DFT results

Calculations on the band of the bend of CH bonded to two C (the 5th highest in wavenumber of 7 such; one mode per cell) at the reacting site after the step O-H* + SiPh(OMe)3 → O-SiPh(OMe)2* + MeOH on (101) surface of α-cristobalite SiO2 with 4.9 Q³ silanols/nm² (1.6 nm² cell) with DFT (PBEsol) (remark: such values missed their lab check in r2SCAN+rVV10; the product may have lower forms) yield a harmonic wavenumber of 906 cm-1.

With r2SCAN meta-GGA, we obtain for the H_{i}–Al_{In} center in c-indium oxide (charge +1, C1 symmetry, local vibrational mode: the 3rd highest of 4, a bend or wag of H across its bond to O) a harmonic wavenumber of 831 cm-1 and a harmonic wavenumber (¹⁸O in place of ¹⁶O at an O 0.98 Å from the defect's H) of 830 cm-1.

With r2SCAN+rVV10, we obtain for the band of the umbrella of CH3 bonded to Si (mixed with the umbrella of CH3 bonded to Al and Si; 2 modes per cell) at the reacting site after the step SiMe3(NMe2) → SiMe3* + NMe2* on bare AlN(10-10) (0.9 nm² cell) (remark: the product may have lower forms) a harmonic wavenumber (intensity-weighted mean) of 1263 cm-1.

Calculations on the band of the symmetric N-H stretch of NH2 bonded to Si (the higher in wavenumber of 2 such; one mode per cell) at the reacting site after the step N-H* + MoO2Cl2 → N-MoO2Cl* + HCl on 2×1-reconstructed (100) face of silicon with each row consisting of identically oriented NH2–Si–Si–H dimers (1.2 nm² cell) with r2SCAN+rVV10 (remark: the product may have lower forms) yield a harmonic wavenumber of 3496 cm-1, an anharmonic wavenumber (Morse estimate) of 3337 cm-1 and a harmonic wavenumber with D in place of H of 2526 cm-1.

Calculations on the B_{i} defect in diamond (carbon) (charge +1, Cs but nearly C2v symmetry, local vibrational mode: the highest of 2, mainly a stretch of C-B) with HSE06 at r2SCAN's lattice (remark: the structure may be metastable in r2SCAN) yield a harmonic wavenumber of 1832 cm-1.

Calculations on the band of the antisymmetric Hf-O stretch of O bonded to two Hf (mixed with the skeletal bend at Hf bonded to seven O; one mode per cell) at the reacting site before the step (O)2HfCl2* + H2O → (O)2HfCl(OH)* + HCl (earlier: HfCl4 binds at O-H and loses Cl as HCl, then the grafted group loses Cl as HCl to another O-H) on (-111) facet of monoclinic HfO2 hydroxylated to 2.3 terminal and 2.3 bridging OH sites per nm² (1.3 nm² cell) with r2SCAN+rVV10 (remark: such values missed their lab check in r2SCAN+rVV10) yield a harmonic wavenumber of 768 cm-1 and a harmonic wavenumber with D in place of H of 768 cm-1.

Calculations on the band of the skeletal bend at CH bonded to two C (mixed with the skeletal bend at CH bonded to two C and Cu; skeletal bend at C bonded to two C and N; the highest in wavenumber of 5 such; one mode per cell) at the reacting site after the step aniline → NHPh* + H* (aniline dissociates at a bond to H) on clean Cu(111) surface (0.9 nm² cell) with r2SCAN+rVV10 (remark: such values missed their lab check in r2SCAN+rVV10; the product may have lower forms) yield a harmonic wavenumber of 1005 cm-1 and a harmonic wavenumber with D in place of H of 961 cm-1.

With ωB97X-D3(BJ), we obtain for gaseous SnClI⁻ (doublet, anion of: chloroiodotin) a harmonic wavenumber (mode 1 of 3 in ascending order) of 76 cm-1, a harmonic wavenumber (mode 2 of 3 in ascending order) of 169 cm-1 and a harmonic wavenumber (mode 3 of 3 in ascending order) of 282 cm-1.

With HSE06 at r2SCAN's lattice, we obtain for the C_{Si}–C_{N} center in beta-silicon nitride (charge +1, C1 symmetry, local vibrational mode: the highest of 4, in a phonon gap) (remark: its lab check passed, but had no case like this; the structure may be metastable in r2SCAN) a harmonic wavenumber (84-site cell, one k-point) of 815 cm-1.

Calculations on the band of the antisymmetric deformation of CH3 bonded to Si (6 modes per cell) at the reacting site after the step O-H* + SiMe3(NMe2) → O-SiMe3* + HNMe2 on Ge(100)-(2×1), with one OH and one H on each dimer, and every OH on the same side of the row (1.3 nm² cell) with rev-vdW-DF2 (remark: the product may have lower forms) yield a harmonic wavenumber (intensity-weighted mean) of 1400 cm-1.

Calculations on gaseous ScH2 (name: scandium dihydride) with ωB97X-D3(BJ) yield a harmonic wavenumber (mode 1 of 3 in ascending order) of 471 cm-1, a harmonic wavenumber (mode 2 of 3 in ascending order) of 1481 cm-1 and a harmonic wavenumber (mode 3 of 3 in ascending order) of 1505 cm-1.

Calculations on O on S's site next to W on Mo's site in 2H-MoS2 (P63/mmc) (2H polytype, at the measured lattice, charge 0, Cs symmetry, local vibrational mode: the highest of 3) with r2SCAN meta-GGA yield a harmonic wavenumber of 558 cm-1 and a harmonic wavenumber (¹⁸O in place of ¹⁶O at the defect's O) of 531 cm-1.

Calculations on the O_{i}–N_{i} center in 4H-silicon carbide (No. 186) (4H polytype, charge +1, Cs symmetry, local vibrational mode: the 2nd highest of 5 found about its light atoms) with HSE06 at r2SCAN's lattice yield a harmonic wavenumber of 1154 cm-1.

Calculations on the band of the C-C stretch of CH bonded to two C and Hf (mixed with the bend of CH bonded to two C and Hf; the 4th highest in wavenumber of 4 such; one mode per cell) at the reacting site after the step O-H* + Hf(MeCp)2Me(OMe) → O-Hf(MeCp)2(OMe)* + CH4 on hydroxylated α-Al2O3(0001) with a bridging OH density of 15.3 nm⁻² (1.4 nm² cell) with r2SCAN+rVV10 (remark: such values missed their lab check in r2SCAN+rVV10; the product may have lower forms) yield a harmonic wavenumber of 1275 cm-1 and a harmonic wavenumber with D in place of H of 1224 cm-1.

With ωB97X-D3(BJ), we obtain for gaseous BiF3 (name: bismuth trifluoride) a harmonic wavenumber (mode 1 of 6 in ascending order) of 172 cm-1, a harmonic wavenumber (mode 2 of 6 in ascending order) of 174 cm-1, a harmonic wavenumber (mode 3 of 6 in ascending order) of 198 cm-1, a harmonic wavenumber (mode 4 of 6 in ascending order) of 587 cm-1, a harmonic wavenumber (mode 5 of 6 in ascending order) of 588 cm-1 and a harmonic wavenumber (mode 6 of 6 in ascending order) of 616 cm-1.

Calculations on Al on Ga's site next to interstitial H in wurtzite GaN (P63mc) (charge -1, Cs symmetry, local vibrational mode: the 5th highest of 6, in a phonon gap) with r2SCAN meta-GGA (remark: its lab check passed, but had no case like this) yield a harmonic wavenumber of 394 cm-1.

Calculations on the H_{i}–N_{O} center in β-gallium oxide (No. 12) (charge 0, at a 3-fold site of O, Cs symmetry, local vibrational mode: the 3rd highest of 3, a bend or wag of H across its bond to N) with HSE06 at r2SCAN's lattice yield a harmonic wavenumber of 1217 cm-1.

With ωB97X-D3(BJ), we obtain for gaseous BF2Cl⁻ (doublet, anion of: chlorodifluoroborane) (remark: the ion is at best metastable) a harmonic wavenumber (mode 1 of 6 in ascending order) of 283 cm-1, a harmonic wavenumber (mode 2 of 6 in ascending order) of 313 cm-1, a harmonic wavenumber (mode 3 of 6 in ascending order) of 507 cm-1, a harmonic wavenumber (mode 4 of 6 in ascending order) of 580 cm-1, a harmonic wavenumber (mode 5 of 6 in ascending order) of 962 cm-1 and a harmonic wavenumber (mode 6 of 6 in ascending order) of 1105 cm-1.

With DFT (PBEsol), we obtain for the band of the Si-C stretch of CH3 bonded to Si (mixed with the rock of CH3 bonded to Ru and Si; one mode per cell) at the reacting site before the step Cl* + SiMe3* → SiMe3Cl (earlier: SiMe3Cl dissociates at its bond to Cl) on clean Ru(0001) surface (1.0 nm² cell) (remark: such values missed their lab check in r2SCAN+rVV10) a harmonic wavenumber of 656 cm-1.

Calculations on the band of the bend of OH bonded to Ga and In (the 3rd highest in wavenumber of 3 such; 2 modes per cell) on a-InGaZnO4 terminated by OH at an areal density of 6.9 nm⁻² (1.2 nm² cell) with rev-vdW-DF2 (remark: such values missed their lab check in r2SCAN+rVV10; one small patch, and a learned potential made the glass) yield a harmonic wavenumber (intensity-weighted mean) of 797 cm-1.

With ωB97X-D3(BJ), we obtain for gaseous AlH2Cl⁺ (doublet, cation of: chlorodihydridoaluminium) a harmonic wavenumber (mode 1 of 6 in ascending order) of 177 cm-1, a harmonic wavenumber (mode 2 of 6 in ascending order) of 397 cm-1, a harmonic wavenumber (mode 3 of 6 in ascending order) of 428 cm-1, a harmonic wavenumber (mode 4 of 6 in ascending order) of 628 cm-1, a harmonic wavenumber (mode 5 of 6 in ascending order) of 840 cm-1 and a harmonic wavenumber (mode 6 of 6 in ascending order) of 2065 cm-1.

With HSE06 at r2SCAN's lattice, we obtain for the N_{O}–F_{O} center in bixbyite yttrium oxide (charge 0, C1 symmetry, local vibrational mode: the only one) (remark: its lab check passed, but had no case like this; may lie within the host's longitudinal optical band) a harmonic wavenumber of 652 cm-1.